Simulation summary

[r²SCAN] SrPt6B4 [P-3m1]: theoretical band gap in the presence of spin-orbit coupling = 0.00 eV
[HSE] NaSr₂LaTi₄O₁₂ [P4̄2m]: theoretical band gap in the presence of spin-orbit coupling = 3.39 eV
[r²SCAN] RhPt3Sb8 [R-3]: theoretical band gap in the presence of spin-orbit coupling = 0.00 eV
[HSE] PdInTiTe₃ [P2₁/m]: theoretical band gap in the presence of spin-orbit coupling = 0.00 eV
[HSE] CsKHg2Sb2 [P-3m1]: theoretical band gap in the presence of spin-orbit coupling = 0.27 eV
[HSE] PtV2Se6 [C2/m]: theoretical band gap in the presence of spin-orbit coupling = 0.00 eV
[HSE] Y₅InTe₄ [I4/m]: theoretical band gap in the presence of spin-orbit coupling = 0.00 eV
[HSE] Sr5Sn4 [C2/m]: theoretical band gap in the presence of spin-orbit coupling = 0.00 eV
[r²SCAN] PdAu₈ [I4/mmm]: theoretical band gap in the presence of spin-orbit coupling = 0.00 eV
[r²SCAN] Pd₄CuBi [C2/m]: theoretical band gap in the presence of spin-orbit coupling = 0.00 eV
[r²SCAN] Ce₂Th₃PaP₆ [C2/m]: theoretical band gap in the presence of spin-orbit coupling = 0.00 eV
[r²SCAN] LaNiSb₂ [I4/mmm]: theoretical band gap in the presence of spin-orbit coupling = 0.00 eV